Simulation summary

Task: estimate the PET-OMat-S (machine-learned potential) result for Sr substituting for Ba in Ba3Mg4Zn4 in I-42m (1 in 9).
Answer: substitutional energy 0.07 eV

Task: estimate the r2SCAN+SOC result for a Hg substitutional on Cd in Ag2CdSiSe3Te in Cm (1 in every 4 substituted) (remark: doubtful: it includes the strain energy of another functional's geometry).
Answer: substitutional energy 0.84 eV

Q: What does AM05 give for a Si substitutional on As (next to 6 Nb) in TaNbCAs in P-6m2 (1 in every 8 substituted) (remark: doubtful: it includes the strain energy of another functional's geometry)?
A: The substitutional energy is 0.30 eV.

Q: What does PET-OMat-S (machine-learned potential) give for a W substitutional on Ti (site 3 of 3) in Ti5CrN6 in C2/m (1 in every 15 substituted) (remark: not the ground state)?
A: The substitutional energy is 3.56 eV.